{"compound": "L10 NiMn", "space_group": "P4/mmm", "method": "GGA-PBEsol", "magnetization M [μ_B/atom]": 2.21}